Crystal & Space group & Case & Theory & E_vac − E_VBM [eV] \\
\hline
SrTi2O5 & C2 & (100) surface, ending in O over TiO, from the bulk band edges & r2SCAN & 6.3 \\